Simulation summary

According to r2SCAN+rVV10, the (20-1) surface of Ba3NiAu (C2/m) (ending in Ba over Ba, Ba and Ni) has a work function of 2.63 eV.